Computed values

We ran r²SCAN on Zr-substituted In2O3 (Ia-3, 6.25% of the In sublattice, dopant concentration 1.9×10²¹ cm⁻³) (neutral dopants periodically arranged on sites of symmetry 2 with 6-fold oxygen coordination, undoped lattice constants from r2SCAN, SOC omitted) (remark: not checked against measurements; another form is close in energy, and other methods may prefer it) and found that its Fermi energy above the conduction band edge for jellium doping of the pure host to the same electron density is 1.702 eV.
When a Mo atom occupying a Ga lattice site in zinc-blende GaAs (net charge -1 e) is calculated with PBEsol (remark: from a small supercell, whose images affect the defect strongly), the radial distance R of the 4 nearest As atoms from Mo is 2.41 angstrom.